CdSe2O5 in C2/c
functional: PBEsol
remark: doubtful
hole effective mass m$_{h}$* harmonically averaged over directions: 1.706 m0

C$_{3}$Si$_{2}$ in #160, under biaxial strain of +1% in the (0001) plane
functional: GFN1-xTB (tight binding)
hole effective mass m$_{h}$* harmonically averaged over directions: 0.942 m0